Computed values

TM predicts that tetragonal Sc$_4$Ti$_2$MgZnN$_2$ in I4/mmm has a V/N of 16.3 Å³ per atom.
rSCAN predicts that orthorhombic Ge$_3$Si in Pmma ((010) in-plane biaxial strain of -3%) has a V/N of 21.2 Å³ per atom.
r2SCAN+SOC gives monoclinic WRuN in P2/m a V/N of 11.5 Å³ per atom.
DFT-r2SCAN predicts that In2Sc3P4N in Cm has a V/N of 18.9 Å³ per atom.